Simulation summary

crystal; symmetry; functional; remark; computed maximum gap around the Fermi energy [eV]; computed electronic gap between occupied and empty levels [eV]
Al5B2P7; Cm, No. 8; GGA-PBEsol; doubtful: it relaxed to a cell whose proportions differ from the given one's by over 8%; 0.759; 0.759